DFT results

AgBa2O3 (Immm) was studied in DFT (r2SCAN), where its density of states within about 0.2 eV of the Fermi energy equals 0.106 states/eV per atom. C3GeSi2SnTa (Cm) was studied in DFT-PBEsol, where its lowest Γ-point phonon frequency excluding acoustic modes (imaginary reported as negative) equals 108.2 cm^-1.